Computed values

compound; symmetry; functional; result
KTlAsSe3; Pmmn; r2SCAN+rVV10; "V_zz at the K nucleus 0.70 ×10²¹ V/m²; electric field gradient asymmetry η at the potassium nucleus 0.57; magnitude of e²qQ/h at the K site 1.02 MHz; K NQR frequency ν_NQR (highest line) 0.536 MHz; V_zz at the Tl nucleus 4.24 ×10²¹ V/m²; electric field gradient asymmetry η at the thallium nucleus 0.42"
orthorhombic Mn3RhP2; Pmc2_1, orthorhombic; r2SCAN meta-GGA; "V_zz at the Rh nucleus 1.85 ×10²¹ V/m²; electric field gradient asymmetry η at the rhodium nucleus 0.73"
monoclinic KAsOF4; P2_1/c, monoclinic; r2SCAN meta-GGA; "V_zz at the K nucleus -0.70 ×10²¹ V/m²; electric field gradient asymmetry η at the potassium nucleus 0.57; magnitude of e²qQ/h at the K site 1.02 MHz; K NQR frequency ν_NQR (highest line) 0.536 MHz; V_zz at the As nucleus 5.88 ×10²¹ V/m²; electric field gradient asymmetry η at the arsenic nucleus 0.41"
orthorhombic MgZrIr; Pnma, orthorhombic; r2SCAN meta-GGA; "V_zz at the Mg nucleus -0.91 ×10²¹ V/m²; electric field gradient asymmetry η at the magnesium nucleus 0.74; magnitude of e²qQ/h at the Mg site 4.36 MHz; Mg NQR frequency ν_NQR (highest line) 1.20 MHz; V_zz at the Zr nucleus 2.24 ×10²¹ V/m²; electric field gradient asymmetry η at the zirconium nucleus 0.27"
monoclinic Ba3Ag3Zn; C2/m, monoclinic; r2SCAN meta-GGA; "V_zz at the Zn nucleus 4.95 ×10²¹ V/m²; electric field gradient asymmetry η at the zinc nucleus 0.05; magnitude of e²qQ/h at the Zn site 14.6 MHz; Zn NQR frequency ν_NQR (highest line) 4.38 MHz"
La2Ir3PdGa4; P-4m2; r2SCAN meta-GGA; "V_zz at the La nucleus 3.64 ×10²¹ V/m²; electric field gradient asymmetry η at the lanthanum nucleus 0.84; magnitude of e²qQ/h at the La site 18.1 MHz; La NQR frequency ν_NQR (highest line) 3.59 MHz; V_zz at the Pd nucleus 9.61 ×10²¹ V/m²; electric field gradient asymmetry η at the palladium nucleus 0.00"
ZrCu2Zn20; Fd-3m; r2SCAN meta-GGA; "V_zz at the Zr nucleus 0.00 ×10²¹ V/m²; V_zz at the Cu nucleus -2.48 ×10²¹ V/m²; electric field gradient asymmetry η at the copper nucleus 0.00; magnitude of e²qQ/h at the Cu site 13.2 MHz; Cu NQR frequency ν_NQR (highest line) 6.61 MHz"
ScPtGaGe; Cmc21; r2SCAN meta-GGA; "V_zz at the Sc nucleus 1.90 ×10²¹ V/m²; electric field gradient asymmetry η at the scandium nucleus 0.94; magnitude of e²qQ/h at the Sc site 10.1 MHz; Sc NQR frequency ν_NQR (highest line) 1.96 MHz; V_zz at the Ga nucleus 3.92 ×10²¹ V/m²; electric field gradient asymmetry η at the gallium nucleus 0.64"
Li6Sn2O7; P-1; r2SCAN meta-GGA; "V_zz at the Sn nucleus 6.42 ×10²¹ V/m²; electric field gradient asymmetry η at the tin nucleus 0.91"
tetragonal YMg2Ni2; I4/mmm, tetragonal; r2SCAN meta-GGA; "V_zz at the Y nucleus 7.36 ×10²¹ V/m²; electric field gradient asymmetry η at the yttrium nucleus 0.00; V_zz at the Mg nucleus -0.32 ×10²¹ V/m²; electric field gradient asymmetry η at the magnesium nucleus 0.00; magnitude of e²qQ/h at the Mg site 1.55 MHz; Mg NQR frequency ν_NQR (highest line) 0.465 MHz"
BiTeS; C2/m; r2SCAN+rVV10; "V_zz at the Bi nucleus -15.5 ×10²¹ V/m²; electric field gradient asymmetry η at the bismuth nucleus 0.28; magnitude of e²qQ/h at the Bi site 158 MHz; Bi NQR frequency ν_NQR (highest line) 26.2 MHz; V_zz at the Te nucleus 62.2 ×10²¹ V/m²; electric field gradient asymmetry η at the tellurium nucleus 0.05"
MgCdS2; R-3m; r2SCAN meta-GGA; "V_zz at the S nucleus 0.31 ×10²¹ V/m²; electric field gradient asymmetry η at the sulfur nucleus 0.00; magnitude of e²qQ/h at the S site 0.526 MHz; S NQR frequency ν_NQR (highest line) 0.263 MHz"
tetragonal Pd5InBi; P4/mmm, tetragonal; r2SCAN meta-GGA; "V_zz at the In nucleus -1.25 ×10²¹ V/m²; electric field gradient asymmetry η at the indium nucleus 0.00; magnitude of e²qQ/h at the In site 23.3 MHz; In NQR frequency ν_NQR (highest line) 3.88 MHz; V_zz at the Bi nucleus -23.3 ×10²¹ V/m²; electric field gradient asymmetry η at the bismuth nucleus 0.00"
orthorhombic KCuNpS3; Cmcm, orthorhombic; r2SCAN meta-GGA; "V_zz at the K nucleus -0.54 ×10²¹ V/m²; electric field gradient asymmetry η at the potassium nucleus 0.03; magnitude of e²qQ/h at the K site 0.790 MHz; K NQR frequency ν_NQR (highest line) 0.395 MHz; V_zz at the Cu nucleus 0.74 ×10²¹ V/m²; electric field gradient asymmetry η at the copper nucleus 0.28"
LiSnS2; R-3m; r2SCAN meta-GGA; "V_zz at the Li nucleus 0.00 ×10²¹ V/m²; V_zz at the Sn nucleus 0.76 ×10²¹ V/m²; electric field gradient asymmetry η at the tin nucleus 0.00; V_zz at the S nucleus 1.52 ×10²¹ V/m²; electric field gradient asymmetry η at the sulfur nucleus 0.00; magnitude of e²qQ/h at the S site 2.55 MHz"
Hf2Ti2C3; C2/m; r2SCAN meta-GGA; "V_zz at the Hf nucleus 19.3 ×10²¹ V/m²; electric field gradient asymmetry η at the hafnium nucleus 0.05; magnitude of e²qQ/h at the Hf site 1573 MHz; Hf NQR frequency ν_NQR (highest line) 337 MHz; V_zz at the Ti nucleus -5.88 ×10²¹ V/m²; electric field gradient asymmetry η at the titanium nucleus 0.39"
BaCuSi2; Pmmn; r2SCAN meta-GGA; "V_zz at the Ba nucleus 4.09 ×10²¹ V/m²; electric field gradient asymmetry η at the barium nucleus 0.86; magnitude of e²qQ/h at the Ba site 23.3 MHz; Ba NQR frequency ν_NQR (highest line) 13.0 MHz; V_zz at the Cu nucleus 0.87 ×10²¹ V/m²; electric field gradient asymmetry η at the copper nucleus 0.19"
Ba2Pd5Si4; Fmmm; r2SCAN meta-GGA; "V_zz at the Ba nucleus 13.7 ×10²¹ V/m²; electric field gradient asymmetry η at the barium nucleus 0.61; magnitude of e²qQ/h at the Ba site 78.1 MHz; Ba NQR frequency ν_NQR (highest line) 41.4 MHz; V_zz at the Si nucleus 1.55 ×10²¹ V/m²; electric field gradient asymmetry η at the silicon nucleus 0.28"
hexagonal KAcTe2; P6_3/mmc, hexagonal; r2SCAN+rVV10; "V_zz at the Te nucleus -0.028 ×10²¹ V/m²; electric field gradient asymmetry η at the tellurium nucleus 0.00"
Ca6MgAl; I4/mmm; r2SCAN meta-GGA; "V_zz at the Mg nucleus -0.43 ×10²¹ V/m²; electric field gradient asymmetry η at the magnesium nucleus 0.00; magnitude of e²qQ/h at the Mg site 2.05 MHz; Mg NQR frequency ν_NQR (highest line) 0.614 MHz; V_zz at the Al nucleus 0.44 ×10²¹ V/m²; electric field gradient asymmetry η at the aluminum nucleus 0.00"
tetragonal Y3AgAl2; P4/mmm, tetragonal; r2SCAN meta-GGA; "V_zz at the Al nucleus -1.41 ×10²¹ V/m²; electric field gradient asymmetry η at the aluminum nucleus 0.00; magnitude of e²qQ/h at the Al site 4.99 MHz; Al NQR frequency ν_NQR (highest line) 1.50 MHz"
cubic Lu3Ni6Si2; Im-3m, cubic; r2SCAN meta-GGA; "V_zz at the Lu nucleus 11.4 ×10²¹ V/m²; electric field gradient asymmetry η at the lutetium nucleus 0.00; magnitude of e²qQ/h at the Lu site 963 MHz; Lu NQR frequency ν_NQR (highest line) 206 MHz; V_zz at the Ni nucleus 2.09 ×10²¹ V/m²; electric field gradient asymmetry η at the nickel nucleus 0.47"
monoclinic AgMnTe2; P2_1/m, monoclinic; r2SCAN+rVV10; "V_zz at the Ag nucleus -4.77 ×10²¹ V/m²; electric field gradient asymmetry η at the silver nucleus 0.28; V_zz at the Mn nucleus -0.57 ×10²¹ V/m²; electric field gradient asymmetry η at the manganese nucleus 0.85; magnitude of e²qQ/h at the Mn site 4.54 MHz; Mn NQR frequency ν_NQR (highest line) 1.23 MHz"
tetragonal La2Fe2O3S2; I4/mmm, tetragonal; r2SCAN meta-GGA; "V_zz at the S nucleus -3.37 ×10²¹ V/m²; electric field gradient asymmetry η at the sulfur nucleus 0.00; magnitude of e²qQ/h at the S site 5.65 MHz; S NQR frequency ν_NQR (highest line) 2.82 MHz"